DFT results

compound  space group  theory  result
YAu3  Pmmn  PBEsol  V/N 19.1 A^3/atom
monoclinic tantalum(III) chloride  C2/m, #12  rev-vdW-DF2  lattice constant a 6.145 Å; b 9.815 Å; c lattice constant 6.366 Å; angle β between lattice vectors a and c 106.35 degrees